At the PBEsol level, Cd5SSe4 [R3m] (+1% biaxial strain in the (001) plane) shows a lattice parameter a of 4.311 Å, a lattice constant c of 51.85 Å, a density of 5.431 g/cm³, a mean distance to the closest neighbouring atom of 2.611 Å, a shortest S–X distance (X in the first shell) of 2.532 Å and a longest center-to-vertex distance in the S coordination polyhedron of 2.586 Å.

According to PBE, Mg2PBr [P3m1] has a lattice parameter a of 3.986 Å, a lattice constant c of 6.798 Å, a density of 2.831 g/cm³ and a mean distance to the closest neighbouring atom of 2.585 Å.

At the PBE level, ZrWS2 [Pmm2] (-3% axial strain in the [010] direction) shows a lattice parameter a of 3.331 Å, a b-axis lattice constant of 3.276 Å, a lattice constant c of 5.813 Å, a density of 8.877 g/cm³, a mean distance to the closest neighbouring atom of 2.514 Å and a shortest S–X distance (X in the first shell) of 2.480 Å.

At the LDA level, Mn2SnMoO7 [Cm] (+1% biaxial strain in the (001) plane) shows a lattice parameter a of 6.748 Å, a b-axis lattice constant of 8.637 Å, a lattice constant c of 5.261 Å, a density of 4.886 g/cm³, a mean distance to the closest neighbouring atom of 1.884 Å and a shortest Sn–X distance (X in the first shell) of 1.954 Å.

At the PBEsol level, SnSiO4 [P2] (-0.75% uniaxial strain along [010]) shows a lattice parameter a of 5.755 Å, a b-axis lattice constant of 4.948 Å, a lattice constant c of 9.334 Å, a density of 3.953 g/cm³, a mean distance to the closest neighbouring atom of 1.716 Å and a shortest Sn–X distance (X in the first shell) of 1.930 Å.

According to PBE, ordered Hf0.5Zr0.5 [P-6m2] has a lattice parameter a of 3.217 Å, a lattice constant c of 5.127 Å, a density of 9.748 g/cm³ and a mean distance to the closest neighbouring atom of 3.165 Å.

According to PBEsol, AuCu2 [I4/mmm] has a lattice parameter a of 3.045 Å, a lattice constant c of 8.588 Å, a density of 13.51 g/cm³ and a mean distance to the closest neighbouring atom of 2.536 Å.

According to PBE+D3(BJ), ordered WS0.5Se1.5 [P3m1] has a lattice parameter a of 3.248 Å, a lattice constant c of 12.62 Å, a density of 9.169 g/cm³, a mean distance to the closest neighbouring atom of 2.494 Å, a shortest S–X distance (X in the first shell) of 2.419 Å and a longest center-to-vertex distance in the S coordination polyhedron of 2.419 Å.

According to LDA, GeSi2N4 [Pm] (-3.6% biaxial strain parallel to (100)) has a lattice parameter a of 7.795 Å, a b-axis lattice constant of 2.845 Å, a lattice constant c of 7.449 Å, a density of 4.212 g/cm³, a mean distance to the closest neighbouring atom of 1.718 Å and a shortest Si–X distance (X in the first shell) of 1.692 Å.

At the PBEsol level, GeSi6 [R3m] (+1% biaxial strain parallel to (0001)) shows a lattice parameter a of 3.905 Å, a lattice constant c of 65.93 Å, a density of 2.760 g/cm³, a mean distance to the closest neighbouring atom of 2.363 Å, a shortest Ge–X distance (X in the first shell) of 2.394 Å and a longest center-to-vertex distance in the Ge coordination polyhedron of 2.403 Å.

Measurements on ReO3 (Pm-3m) find a = 3.75 Å (cubic ReO3 type, approximate value) and a density of 7.4 g/cm³. According to PBEsol, cubic rhenium trioxide has a lattice parameter a of 3.768 Å, a density of 7.272 g/cm³, a mean distance to the closest neighbouring atom of 1.884 Å, a shortest O–X distance (X in the first shell) of 1.884 Å and a longest center-to-vertex distance in the O coordination polyhedron of 1.884 Å.

At the PBE level, YAlTaNbO8 [P2] (+1% axial strain in the [010] direction) shows a lattice parameter a of 4.806 Å, a b-axis lattice constant of 5.788 Å, a lattice constant c of 5.097 Å, a density of 6.065 g/cm³, a mean distance to the closest neighbouring atom of 1.939 Å and a shortest Y–X distance (X in the first shell) of 2.182 Å.

According to PBE+U, NiCr2S2O10 [P-1] has a lattice parameter a of 5.014 Å, a b-axis lattice constant of 6.252 Å and a lattice constant c of 6.389 Å.

According to PBE, ordered PbZr0.5Ti0.5O3 [Pmm2] (-0.75% biaxial strain parallel to (100)) has a lattice parameter a of 4.090 Å, a b-axis lattice constant of 5.733 Å, a lattice constant c of 5.899 Å, a density of 7.799 g/cm³, a mean distance to the closest neighbouring atom of 2.053 Å and a shortest Pb–X distance (X in the first shell) of 2.373 Å.

At the PBE level, copper(I) vanadate [I-42m] (P = 6 GPa) shows a lattice parameter a of 4.527 Å, a lattice constant c of 8.898 Å, a density of 5.566 g/cm³, a mean distance to the closest neighbouring atom of 1.862 Å, a shortest O–X distance (X in the first shell) of 1.769 Å and a longest center-to-vertex distance in the O coordination polyhedron of 1.769 Å.

According to PBEsol, CaMn4O8 [R-3m] has a lattice parameter a of 5.613 Å, a lattice constant c of 16.65 Å, a density of 4.254 g/cm³ and a mean distance to the closest neighbouring atom of 1.946 Å.